Calculated properties

When C_i near the nitrided SiO2/4H-SiC(11-20) interface (2.3 Å into the 4H-SiC from interface 2, bonded to 1 C + 1 N + 1 Si at charge +2, bonded to 4 Si at charge -1) is calculated with hybrid DFT (HSE06) (remark: one site in one model; the defect moves or rebonds away from this site; this method missed its lab check), the trap energy ET − EV for the +1/0 transition, with EV of 4H-SiC is 1.09 eV, the depth of the +1/0 charge transition level below the conduction band edge of 4H-SiC is 2.04 eV, the Fermi level above the amorphous SiO2 VBM at which charge states +1 and 0 have equal formation energy is 3.69 eV and the (+1/0) charge transition level below the CBM of amorphous SiO2 is 3.78 eV.